r²SCAN+rVV10 predicts that the etch step (*Si)2(*SiI)SiI + HF(g) → (*Si)2SiIF + *SiHI (HF breaking the Si-Si dimer bond) on (2×1)-reconstructed Si(100) surface with each dimer atom capped by a single I (periodic slab with a lateral area of 1.18 nm²) (remark: includes the strain of a crowded layer) has a zero-point energy correction to the barrier relative to the adsorbed reactant of -0.12 eV, a ΔZPE (separated reactants → TS) of -0.09 eV, a ΔE_ZPE of adsorption into the pre-reaction state of 0.03 eV and a zero-point energy difference, product minus isolated reactants of 0.03 eV.